crystal	system	functional	remark	ΔE_ads (negative means binding) [eV]
thiophene adsorbed on amorphous SiO2 with 4.1 OH per nm²	0.69 intact molecules per nm²	HSE06-D3//r²SCAN+rVV10	the same calculation in r2SCAN+rVV10 missed its lab check; one small patch, and a learned potential made the glass; the surface is metastable, as it has a lower form	-0.78